Simulation summary

compound & system & theory & remark & result \\
\hline
a-SiO$_2$ with an OH site density of 4.1 sites/nm² & reaction O-[C3H9Si]* + Hf(OiPr)4 → O-Hf(OiPr)3* + [C3H9Si]OiPr (Hf(OiPr)4 = tetraisopropoxohafnium) at a full inhibitor layer of (dimethylamino)trimethylsilane (bound by SiMe3(NMe2) + H* → SiC3H9* + C2H7N; 2.8 per nm²), 1.45 nm² of surface per supercell & r2SCAN+rVV10 & not checked against measurements; one patch of a glass that a learned potential made; the slab has a lower form & ΔE$_{rxn}$ (separated reactants → adsorbed products) -0.68 eV \\
reaction AlH(CH$_3$)$_2$* + TiF$_4$* → AlH(CH$_3$)$_2$F* + TiF$_3$* on the Al-terminated Al$_3$Ti(110) surface & - & optB88-vdW//rev-vdW-DF2 & this method puts whole depositions too far uphill & reaction energy at infinite separation of the adsorbed species 0.37 eV \\
the reaction CH3CH2CH2CH2* → CH3CH2CH2CH* + H* on Mo(110) & - & rev-vdW-DF2 & not checked against measurements & reaction energy at infinite separation of the adsorbed species -0.40 eV \\
loss of one H atom from adsorbed CH$_3$C(C)C(C)CH$_3$ to the Ru(10$\bar{1}$1) surface, leaving CH$_3$C(C)C(C)CH$_2$* and H* & - & r2SCAN+rVV10//rev-vdW-DF2 & not checked against measurements & reaction energy at infinite separation of the adsorbed species 0.02 eV \\
clean W(110) surface & reaction Mo(NtBu)2(NMe2)2 → Mo(NtBu)(NMe2)2* + NtBu* (Mo(NtBu)2(NMe2)2 = bis(tert-butylimido)bis(dimethylamido)molybdenum), 1.48 nm² of surface per supercell & optB88-vdW//r2SCAN+rVV10 & not checked against measurements; other bonds change too & ΔE$_{rxn}$ (separated reactants → adsorbed products) -6.00 eV \\
(0001) face of beta-Si$_3$N$_4$ bearing 6.0 fluorine atoms and 6.0 NH groups per square nanometer & etch step (*N)2SiF2 + HF(g) → (*N)SiF3 + *NH (HF breaking the Si-N back bond; once the site has reacted with 1 HF; the site also has a dative bond to *NH2), simulation box with 1.50 nm² in-plane area & rev-vdW-DF2//r2SCAN+rVV10 & not checked against measurements; other bonds change too & ΔE (separated reactants → product) -1.49 eV; energy of reaction from isolated reactants to product at the most favorable site sampled -1.49 eV \\
surface decomposition of AlI$_4$* to AlI$_3$* + I* on the Al termination of θ-CuAl$_2$(001) & - & rev-vdW-DF2 & this method puts whole depositions too far uphill; an adsorbate has partly split & reaction energy at infinite separation of the adsorbed species -0.03 eV \\
surface step SiH$_3$OC(CH$_3$)(CHC(CH$_3$)(O))* → SiH$_2$OC(CH$_3$)(CHC(CH$_3$)(O))* + H* on the Co(0001) surface & - & RPBE//rev-vdW-DF2 & not checked against measurements; a lower, chelated state may have been missed & reaction energy at infinite separation of the adsorbed species -1.29 eV \\